compound & space group & system & method & remark & ⁶³Cu quadrupole coupling constant C_Q [MHz] & quadrupolar asymmetry parameter η_Q \\
\hline
monoclinic HfO2 & P21/c & La on Hf's site next to interstitial Cu, charge +1, spin 1/2, about C1 symmetry, nucleus: Cu with 4 O at 1.91 to 1.92 Å and 2 Hf at 2.56 Å, part of the defect and with the most spin & HSE & not checked against measurements & 16.6 & 0.46 \\